*SiH2Br2 → *SiH2Br + *Br over Mo(321) by rev-vdW-DF2 (remark: it probably has a faster way to split; the saddle is mainly another motion than the bond's breaking; further bonds break past the saddle) → Si-Br distance in the transition state (breaking bond) 2.31 Å, magnitude of the transition state's imaginary frequency (rigid slab) 17 cm-1, net Bader charge on the adsorbate in the transition state -0.17 e, zero-point correction to the forward barrier -0.03 eV